KB5O6(OH)4·2H2O (Aea2): theory against experiment

Density: calculated: r²SCAN+rVV10 1.82 g/cm³ | experiment: 1.74 g/cm³ (orthorhombic, single crystal, 298 K); 1.77 g/cm³ (santite, orthorhombic); 1.735 g/cm³ (santite)
Static dielectric constant: calculated: r²SCAN and r²SCAN+rVV10 4.16 | experiment: 4.6 (orthorhombic, single crystal, along axis 2, clamped)